Calculated properties

r²SCAN predicts that WNiIrRh (space group I-4m2) (remark: without LO-TO splitting) has a highest zone-center phonon frequency of 232 cm-1.
r2SCAN+rVV10 predicts that FeCoS2 (space group P-4m2) (using the MnCoS2 cell parameters) (remark: without LO-TO splitting) has a highest zone-center phonon frequency of 404 cm-1.